{"compound": "amorphous indium gallium oxide with an atomic In:Ga ratio of 3:1", "system": "O atom (bonded to 2 In and 1 Ga at 1.82 to 2.15 Å), undefected host, quenched structure no. 3", "method": "LAK on r2SCAN geometries", "remark": "such values missed their lab check; a learned potential made the glass", "¹⁷O quadrupole coupling constant (C_Q) [MHz]": 4.99}